According to at 0 K, r²SCAN, Sm3Si6N11 in P4bm, #100 has a largest clamped Pockels coefficient r of 1.90 pm/V, a clamped n³r over the permittivity along the field in the best direction of 1.96 pm/V and a largest clamped n³r of 21.8 pm/V.

At the at 0 K, r²SCAN+rVV10 level, ordered K0.5Na0.5SbSe2 in P1, #1 shows a largest clamped Pockels coefficient r of 29.42 pm/V, a largest clamped n³r of 653.5 pm/V and a clamped n³r over the permittivity along the field in the best direction of 49.31 pm/V.

According to at 0 K, r²SCAN, Ca2BeSi2O7 in P-42_1m, #113 has a largest clamped Pockels coefficient r of 0.05 pm/V, a clamped n³r in the best direction of 0.3 pm/V and a largest clamped n³r over the permittivity along the field of 0.03 pm/V.

According to at 0 K, r²SCAN, RbVWO6 in Cc, #9 has a largest clamped Pockels coefficient r of 26.89 pm/V, a largest clamped n³r over the permittivity along the field of 6.76 pm/V and a clamped n³r in the best direction of 295.6 pm/V.

At the at 0 K, r²SCAN level, Sr7Pb2Be6Ti8O31 in P2, #3 shows a largest clamped Pockels coefficient r of 58.42 pm/V, a clamped n³r in the best direction of 697.1 pm/V and a largest clamped n³r over the permittivity along the field of 6.32 pm/V.

According to at 0 K, r²SCAN, KAgTa2Si4O14 in P21 has a largest clamped Pockels coefficient r of 3.58 pm/V, a largest clamped n³r over the permittivity along the field of 1.36 pm/V and a clamped n³r in the best direction of 21.4 pm/V.

At the at 0 K, r²SCAN level, ordered LiMg0.5Hg0.5P in I-42d, #122 shows a largest clamped Pockels coefficient r of 10.07 pm/V, a clamped n³r in the best direction of 284.9 pm/V and a largest clamped n³r over the permittivity along the field of 14.95 pm/V.

At the at 0 K, r²SCAN level, N-phase sodium metaniobate shows a largest clamped Pockels coefficient r of 41.03 pm/V, a clamped n³r in the best direction of 418.9 pm/V and a largest clamped n³r over the permittivity along the field of 12.05 pm/V.

According to at 0 K, r²SCAN, CaAlNbO5 in Cc has a largest clamped Pockels coefficient r of 88.27 pm/V, a clamped n³r in the best direction of 744.3 pm/V and a largest clamped n³r over the permittivity along the field of 8.94 pm/V.

According to at 0 K, r²SCAN, RbTaO3 (rubidium tantalate) in R3m, #160 has a largest clamped Pockels coefficient r of 46.49 pm/V, a largest clamped n³r over the permittivity along the field of 10.75 pm/V and a clamped n³r in the best direction of 481.5 pm/V.

According to at 0 K, r²SCAN+rVV10, NaPbLaSn(P2S6)2 in P1, #1 has a largest clamped Pockels coefficient r of 25.95 pm/V, a largest clamped n³r of 397.4 pm/V and a largest clamped n³r over the permittivity along the field of 12.69 pm/V.

At the at 0 K, r²SCAN+rVV10 level, Be2B3N7 in P-62m, #189 shows a largest clamped Pockels coefficient r of 2.25 pm/V, a largest clamped n³r of 29.2 pm/V and a clamped n³r over the permittivity along the field in the best direction of 3.70 pm/V.